First-principles data

When CsRbH2 (space group R-3m) is calculated with RPBE (remark: doubtful), the orientationally averaged effective hole mass (harmonic average) is 0.789 m_e.